First-principles data

defect complex of an oxygen vacancy and an added hydrogen atom near the a-Al2O3/a-InGaZnO4 heterointerface, 0.4 Å into the amorphous Al2O3 from interface 2 | HSE (remark: one site in one model; the defect moves or rebonds away from this site; an unsure charge correction; a lower structure may be missing; the passivant doesn't stay bonded at the defect; its depth differs with its charge; not checked against measurements) | binding energy relative to interstitial H 5.2 Å into amorphous Al2O3, bound positive, Fermi level at the amorphous InGaZnO4 valence band edge 0.20 eV | hydrogen binding energy with respect to interstitial H 5.2 Å into amorphous Al2O3 (positive = bound), Fermi level in the middle of the amorphous InGaZnO4 band gap 0.20 eV | binding energy relative to interstitial H 5.2 Å into amorphous Al2O3, bound positive, Fermi level at the amorphous InGaZnO4 conduction band edge 0.20 eV